[G0W0@ωB97X-D3(BJ)//ωB97X-D3(BJ)] gaseous Ni(CO)2, name: dicarbonylnickel (remark: not checked against measurements): binding energy of occupied level 7 (counted from the highest, with levels of like energy grouped) = 16.1 eV, binding energy of occupied level 8 (counted from the highest, with levels of like energy grouped) = 19.2 eV, binding energy of occupied level 9 (counted from the highest, with levels of like energy grouped) = 35.0 eV
[G0W0@ωB97X-D3(BJ)//ωB97X-D3(BJ)] gaseous Ta(SH)2, name: bis(sulfanyl)tantalum (remark: not checked against measurements; a ground state's spin is unsure): binding energy of occupied level 7 (counted from the highest, with levels of like energy grouped) = 12.3 eV, binding energy of occupied level 8 (counted from the highest, with levels of like energy grouped) = 14.3 eV, binding energy of occupied level 9 (counted from the highest, with levels of like energy grouped) = 22.1 eV, binding energy of occupied level 10 (counted from the highest, with levels of like energy grouped) = 22.6 eV
[G0W0@ωB97X-D3(BJ)//ωB97X-D3(BJ)] gaseous MnCp(CO)2(NCMe), name: (acetonitrile)dicarbonyl(cyclopentadienyl)manganese (remark: not checked against measurements): binding energy of occupied level 7 (counted from the highest, with levels of like energy grouped) = 12.9 eV, binding energy of occupied level 8 (counted from the highest, with levels of like energy grouped) = 13.2 eV, binding energy of occupied level 9 (counted from the highest, with levels of like energy grouped) = 13.3 eV, binding energy of occupied level 10 (counted from the highest, with levels of like energy grouped) = 13.6 eV, binding energy of occupied level 11 (counted from the highest, with levels of like energy grouped) = 13.7 eV, binding energy of occupied level 12 (counted from the highest, with levels of like energy grouped) = 14.2 eV
[G0W0@ωB97X-D3(BJ)//ωB97X-D3(BJ)] gaseous Sb(OMe)2, name: dimethoxoantimony (remark: not checked against measurements): binding energy of occupied level 7 (counted from the highest, with levels of like energy grouped) = 11.5 eV, binding energy of occupied level 8 (counted from the highest, with levels of like energy grouped) = 12.9 eV, binding energy of occupied level 9 (counted from the highest, with levels of like energy grouped) = 13.3 eV, binding energy of occupied level 10 (counted from the highest, with levels of like energy grouped) = 15.1 eV, binding energy of occupied level 11 (counted from the highest, with levels of like energy grouped) = 15.2 eV, binding energy of occupied level 12 (counted from the highest, with levels of like energy grouped) = 15.8 eV
[G0W0@ωB97X-D3(BJ)//ωB97X-D3(BJ)] gaseous FeH(CO)2, name: dicarbonylhydridoiron (remark: not checked against measurements; a ground state's spin is unsure): binding energy of occupied level 7 (counted from the highest, with levels of like energy grouped) = 10.7 eV, binding energy of occupied level 8 (counted from the highest, with levels of like energy grouped) = 11.1 eV, binding energy of occupied level 9 (counted from the highest, with levels of like energy grouped) = 11.3 eV, binding energy of occupied level 10 (counted from the highest, with levels of like energy grouped) = 15.3 eV, binding energy of occupied level 11 (counted from the highest, with levels of like energy grouped) = 15.6 eV, binding energy of occupied level 12 (counted from the highest, with levels of like energy grouped) = 16.3 eV
[G0W0@ωB97X-D3(BJ)//ωB97X-D3(BJ)] gaseous SiFI, name: fluoroiodosilylene (remark: not checked against measurements): binding energy of occupied level 7 (counted from the highest, with levels of like energy grouped) = 21.4 eV, binding energy of occupied level 8 (counted from the highest, with levels of like energy grouped) = 37.5 eV
[G0W0@ωB97X-D3(BJ)//ωB97X-D3(BJ)] gaseous Rh(acac)(C2H4)2, name: (acetylacetonato)bis(ethylene)rhodium (remark: not checked against measurements): binding energy of occupied level 7 (counted from the highest, with levels of like energy grouped) = 10.5 eV, binding energy of occupied level 8 (counted from the highest, with levels of like energy grouped) = 11.0 eV, binding energy of occupied level 9 (counted from the highest, with levels of like energy grouped) = 11.2 eV, binding energy of occupied level 10 (counted from the highest, with levels of like energy grouped) = 12.0 eV, binding energy of occupied level 11 (counted from the highest, with levels of like energy grouped) = 12.6 eV, binding energy of occupied level 12 (counted from the highest, with levels of like energy grouped) = 12.8 eV
[G0W0@ωB97X-D3(BJ)//ωB97X-D3(BJ)] gaseous MoMe(CO), name: carbonyl(methyl)molybdenum (remark: not checked against measurements): binding energy of occupied level 7 (counted from the highest, with levels of like energy grouped) = 15.3 eV, binding energy of occupied level 8 (counted from the highest, with levels of like energy grouped) = 15.9 eV, binding energy of occupied level 9 (counted from the highest, with levels of like energy grouped) = 16.3 eV, binding energy of occupied level 10 (counted from the highest, with levels of like energy grouped) = 16.7 eV, binding energy of occupied level 11 (counted from the highest, with levels of like energy grouped) = 19.6 eV, binding energy of occupied level 12 (counted from the highest, with levels of like energy grouped) = 20.7 eV
[G0W0@ωB97X-D3(BJ)//ωB97X-D3(BJ)] gaseous BClBr, name: bromochloroboron (remark: not checked against measurements): binding energy of occupied level 7 (counted from the highest, with levels of like energy grouped) = 14.8 eV, binding energy of occupied level 8 (counted from the highest, with levels of like energy grouped) = 16.9 eV, binding energy of occupied level 9 (counted from the highest, with levels of like energy grouped) = 17.3 eV, binding energy of occupied level 10 (counted from the highest, with levels of like energy grouped) = 25.0 eV, binding energy of occupied level 11 (counted from the highest, with levels of like energy grouped) = 26.6 eV
[G0W0@ωB97X-D3(BJ)//ωB97X-D3(BJ)] gaseous SiMeCl, name: chloro(methyl)silicon (remark: not checked against measurements): binding energy of occupied level 7 (counted from the highest, with levels of like energy grouped) = 22.9 eV, binding energy of occupied level 8 (counted from the highest, with levels of like energy grouped) = 25.1 eV
[G0W0@ωB97X-D3(BJ)//ωB97X-D3(BJ)] gaseous SnCl3, name: tin trichloride (remark: not checked against measurements): binding energy of occupied level 7 (counted from the highest, with levels of like energy grouped) = 14.0 eV, binding energy of occupied level 8 (counted from the highest, with levels of like energy grouped) = 16.6 eV, binding energy of occupied level 9 (counted from the highest, with levels of like energy grouped) = 17.1 eV, binding energy of occupied level 10 (counted from the highest, with levels of like energy grouped) = 25.0 eV, binding energy of occupied level 11 (counted from the highest, with levels of like energy grouped) = 25.6 eV
[G0W0@ωB97X-D3(BJ)//ωB97X-D3(BJ)] gaseous TaCl4(OH), name: tetrachloro(hydroxo)tantalum (remark: not checked against measurements): binding energy of occupied level 7 (counted from the highest, with levels of like energy grouped) = 13.4 eV, binding energy of occupied level 8 (counted from the highest, with levels of like energy grouped) = 13.8 eV, binding energy of occupied level 9 (counted from the highest, with levels of like energy grouped) = 14.3 eV, binding energy of occupied level 10 (counted from the highest, with levels of like energy grouped) = 14.6 eV, binding energy of occupied level 11 (counted from the highest, with levels of like energy grouped) = 14.6 eV, binding energy of occupied level 12 (counted from the highest, with levels of like energy grouped) = 18.5 eV
[G0W0@ωB97X-D3(BJ)//ωB97X-D3(BJ)] gaseous PtBr, name: platinum monobromide (remark: not checked against measurements): binding energy of occupied level 7 (counted from the highest, with levels of like energy grouped) = 12.9 eV, binding energy of occupied level 8 (counted from the highest, with levels of like energy grouped) = 23.2 eV
[G0W0@ωB97X-D3(BJ)//ωB97X-D3(BJ)] gaseous CH2(SiCl3)2, name: bis(trichlorosilyl)methane: binding energy of occupied level 7 (counted from the highest, with levels of like energy grouped) = 14.9 eV, binding energy of occupied level 8 (counted from the highest, with levels of like energy grouped) = 15.4 eV, binding energy of occupied level 9 (counted from the highest, with levels of like energy grouped) = 16.1 eV, binding energy of occupied level 10 (counted from the highest, with levels of like energy grouped) = 17.6 eV, binding energy of occupied level 11 (counted from the highest, with levels of like energy grouped) = 18.0 eV
[G0W0@ωB97X-D3(BJ)//ωB97X-D3(BJ)] gaseous BH2(NEt2), name: (diethylamino)borane: binding energy of occupied level 7 (counted from the highest, with levels of like energy grouped) = 14.5 eV, binding energy of occupied level 8 (counted from the highest, with levels of like energy grouped) = 14.6 eV, binding energy of occupied level 9 (counted from the highest, with levels of like energy grouped) = 15.0 eV, binding energy of occupied level 10 (counted from the highest, with levels of like energy grouped) = 15.6 eV, binding energy of occupied level 11 (counted from the highest, with levels of like energy grouped) = 16.4 eV, binding energy of occupied level 12 (counted from the highest, with levels of like energy grouped) = 17.6 eV
[G0W0@ωB97X-D3(BJ)//ωB97X-D3(BJ)] gaseous SiCpH3, name: (cyclopentadienyl)silane: binding energy of occupied level 7 (counted from the highest, with levels of like energy grouped) = 13.2 eV, binding energy of occupied level 8 (counted from the highest, with levels of like energy grouped) = 14.0 eV, binding energy of occupied level 9 (counted from the highest, with levels of like energy grouped) = 14.2 eV, binding energy of occupied level 10 (counted from the highest, with levels of like energy grouped) = 17.2 eV, binding energy of occupied level 11 (counted from the highest, with levels of like energy grouped) = 17.6 eV, binding energy of occupied level 12 (counted from the highest, with levels of like energy grouped) = 17.9 eV